Computed values

hybrid DFT (HSE06) run on Hf on Si's site near the interface of orthorhombic Hf0.5Zr0.5O2(100) on amorphous SiO2, 2.1 Å into the amorphous SiO2 from interface 2, at a site bonded to 4 O (remark: one site in one model; a metastable level; includes a wider rearrangement of the stack; involves a charge at which the stack's own anions bond to each other; not converged with the cell's size; its depth differs with its charge; this method missed its lab check; includes rebonding) finished: mass-weighted structural difference between the equilibrium geometries in charge states +2 and +1 = 33.7 amu^½ Å